Simulation summary

Compound, Case, Theory, Remark, Electron affinity (EA) [eV]
GeP, "sheet, two layers, parallel, P over a deeper P", HISS, -, 4.25
PbZnSe₂, sheet, HSEsol, doubtful, 2.38
LuOBr, "sheet, two layers, parallel, Br over O", HSE06+D3, -, 2.83
WSTe, sheet, r2SCAN+D3(BJ), doubtful, 3.07
Mn₂Ga₂Se₅, "sheet, 2L, parallel orientation, Se eclipsing Se", HSE, doubtful, 4.01
HfSSe, sheet, r2SCAN+D3(BJ), doubtful, 4.89
ZrSeHI, sheet, r²SCAN, doubtful, 2.57
In₂SeS, "sheet, parallel-stacked bilayer with S in the hollow position", rev-vdW-DF2, doubtful, 4.83
GaAlSeS, "sheet, parallel-stacked bilayer, Se on top of S", r2SCAN-L, doubtful, 3.29
GaSe (gallium selenide), "sheet, untwisted bilayer, Se over a subsurface Se site of the other layer", DFT-LDA, -, 4.23
BSe (boron monoselenide), "sheet, 180°-twisted bilayer with Se in the hollow position", HISS, -, 2.63
SnGeTe₂, sheet, rev-vdW-DF2, doubtful, 4.60
Sb₂SSe₂, "sheet, 2L, parallel orientation, Se eclipsing Se", DFT-LDA, -, 4.92
VSe₂H, "sheet, bilayer, one layer rotated by 180°, Se directly above Se", r2SCAN+D3(BJ), -, 4.42
Pb₂Bi₂S₅, sheet, rev-vdW-DF2, -, 5.43
Te₂Se, "sheet, bilayer, one layer rotated by 180°, Te directly above Te", r2SCAN+rVV10, doubtful, 5.35
SnAt₂, "sheet, 180°-twisted bilayer, At-on-Sn stacking", DFT-LDA, -, 4.17
SiS₂ (silicon disulfide), "sheet, 2L, parallel orientation, S eclipsing S", DFT-LDA, -, 5.32
LaFI2, "sheet, two layers, turned 180°, I over La", TASK, -, 3.16
SnHgSe₂, "sheet, parallel-stacked bilayer, Se on top of Sn", rVV10, doubtful, 4.54
Po₃Bi₂, "sheet, 2L, parallel orientation, Po eclipsing Po", DFT-LDA, -, 4.65
CrSCl (chromium sulfide chloride), "sheet, parallel-stacked bilayer, Cl on top of Cr", LAK, doubtful, 5.68
GaTeSiAs, "sheet, 180°-twisted bilayer, Te-on-Si stacking", PBEsol+D3(BJ), doubtful, 4.63
Ag₂BrI, "sheet, 180°-twisted bilayer with I in the hollow position", HSE06@PBE, doubtful, 4.50